- tetragonal ordered Ca4Sb2.5P0.5 in I-4, neutral missing Sb atom (VSb) (site 1 of 2), 28-atom host supercell, chemical potentials taken from the elemental phases: GAM (remark: doubtful: it includes the strain energy of another functional's geometry) defect formation energy 0.71 eV
- hexagonal WS2O in P6/mmm: LAK (remark: doubtful: it includes the strain energy of another functional's geometry) energy of mixing from WO3 and WS3 in the P6/mmm structure -25.54 meV/atom
- SrCaInN in Cmcm, (110) surface, 10.6 Å film: r2SCAN+SOC surface energy 0.90 J/m²
- CuMoO4-III in P-1: r2SCAN meta-GGA (remark: not the ground state) calculated band gap 0.71 eV
- orthorhombic Hf2Pd2Au intermetallic in Cmcm, (110) surface plane, thickness t = 9.3 Å: PET-MAD-S 1.6 (machine-learned potential) (remark: doubtful) surface energy 1.87 J/m²
- Co2Cu5 in Immm, (100) surface, 4.9 Å film: r2SCAN meta-GGA mean distance to the nearest neighbour 2.425 Å, distance between the film's outermost nuclei 3.567 Å, shortest distance between two atoms 2.358 Å
- monoclinic NaHClBr in Cm: DFT-LDA mean electron mass 0.39 electron masses
- rhombohedral Hf2NbMoC4 (hafnium niobium molybdenum carbide) in R3m, (11-20) surface plane, thickness t = 4.8 Å: AM05 density of states within about 0.2 eV of the Fermi level 0.452 states/eV per atom
- orthorhombic Y2FeIrGa4 intermetallic in Amm2, (110) surface plane, thickness t = 8.9 Å: r2SCAN meta-GGA (remark: not the ground state) net moment 0.31 μB per atom
- triclinic LaPd8In2 intermetallic in P-1, Ni replacing Pd (NiPd) (site 4 of 4), 1 out of 24: HSE06 hybrid DFT (remark: doubtful: it includes the strain energy of another functional's geometry) substitution energy 1.21 eV
- monoclinic ordered CsK0.5Rb0.5Se3 in Cm: PET-OMAD-S (machine-learned potential) volume 33.3 Å³ per atom
- tetragonal Mg4Sc5Ni intermetallic in P4/mmm: r2SCAN meta-GGA density of states within about 0.2 eV of the Fermi level 0.843 states/eV per atom, largest spin moment on one atom 0.000 μB
- (010) monoclinic LaSeO3F surface in P2_1/m, thickness t = 11.1 Å: HSE12s (remark: doubtful: the cells may differ in a second way, such as a distortion that only some of them made, so their differences needn't come from the stated change) ionization potential 7.42 eV
- hexagonal Nb2RhAl3 intermetallic in P6_3/mmc, neutral Nb-on-Rh antisite (NbRh), 36-atom host supercell: r2SCAN+SOC density of states within about 0.4 eV of the Fermi level 0.585 states/eV per atom
- Ta3Mo intermetallic, (001)-oriented slab, parent-cubic {332} orientation, with a thickness of about 11 Å: HISS density of states within about 0.2 eV of the Fermi level 0.699 states/eV per atom
- monoclinic Ga4NP2As in Cm, C replacing N (CN), 1 out of 4: DFT-LDA (remark: doubtful: it includes the strain energy of another functional's geometry) substitution energy 2.39 eV
- monoclinic MgSn3O4 (magnesium tin oxide) in C2/m, ultrathin sheet, 2 monolayers: HSEsol electron affinity 2.89 eV
- monoclinic Zr3Zn4In2 intermetallic in C2/m: r2SCAN meta-GGA density of states within about 0.2 eV of the Fermi level 0.403 states/eV per atom
- monoclinic BaGe6 (barium germanide) in P2_1/m, neutral B interstitial defect (B_i), 28-atom host supercell: r2SCAN meta-GGA (remark: doubtful: the average over energy may be far from the value at the Fermi level itself, and can even change the other way) density of states within about 0.4 eV of the Fermi level 0.304 states/eV per atom
- cubic Hf6PtBi intermetallic in Pm-3, Fe replacing Pt (FePt), 1 out of 4: r2SCAN meta-GGA density of states within about 0.4 eV of the Fermi level 0.858 states/eV per atom, spin polarisation near the Fermi level -7.64 %, net spin moment of the cell 1.591 μB, largest spin moment on one atom 2.849 μB
- NbCuAl in I4mm, (100) surface, 4.3 Å film: r2SCAN meta-GGA mean distance to the nearest neighbour 2.495 Å, distance between the film's outermost nuclei 2.827 Å, shortest distance between two atoms 2.465 Å
- monoclinic Ca2HfPbO6 (calcium hafnium lead oxide) in P2_1/c, F replacing O (FO) (site 1 of 3), 1 out of 24: r2SCAN meta-GGA lattice constant a 5.623 Å, lattice constant b 5.863 Å, lattice constant c 9.857 Å, mean distance from the doped site to its 3 nearest neighbours 2.300 Å, change in volume per atom 1.608 %
- monoclinic AuRb4ICl2 in P2/m, neutral missing Au atom (VAu), 32-atom host supercell, chemical potentials taken from the elemental phases: PET-OMat-S+D3(BJ) (machine-learned potential) defect formation energy 0.40 eV
- Cu2SnS3 (copper tin sulfide), (010)-oriented slab, thickness t ≈ 11 Å (ordered-cell indices): MS0 ionization potential 4.75 eV
- cubic Fe12PtPd3 intermetallic in Im-3m, neutral Pt-on-Pd antisite (PtPd), 32-atom host supercell: DFT (PBEsol) density of states within about 0.4 eV of the Fermi level 1.212 states/eV per atom, spin polarisation near the Fermi level -35.81 %, net spin moment of the cell 66.38 μB, largest spin moment on one atom 2.698 μB
- tetragonal Y3ScAg2 intermetallic in P4/mmm, (101) surface plane, thickness t = 10.2 Å: DFT-LDA (remark: doubtful: it includes the strain energy of another functional's geometry) surface energy 1.48 J/m²
- rhombohedral CsSrBr3 (cesium strontium bromide) in R3c, (11-20) surface plane, thickness t = 8.4 Å: PBEsol+D3(BJ) ionization potential 6.34 eV
- orthorhombic Hf2Zr3Rh3 intermetallic in Immm: r2SCAN meta-GGA (remark: doubtful: it includes the strain energy of another functional's geometry) energy of formation -0.61 eV per atom
- zinc-blende BeSe in F-43m, Au substituting for Be, 1 in 27: r2SCAN meta-GGA largest spin moment on one atom 0.202 μB
- monoclinic FeAs4 (iron arsenide) in C2/m: HSE06 hybrid DFT (remark: doubtful) calculated smallest direct gap 0.984 eV
- Hg3ZrS2Cl6 in P21/c, neutral Zr vacancy, 48-atom cell: CAM-B3LYP (remark: doubtful: the cell, or its vacuum, may be too small for this result) calculated widest gap near the Fermi level 3.247 eV, calculated gap between filled and empty levels 3.247 eV
- Sr2Pd3AlSi4 in P-4m2, neutral Si-on-Pd antisite (5-fold site), 30-atom cell: HSE06 hybrid DFT density of states within about 0.4 eV of the Fermi level 0.279 states/eV per atom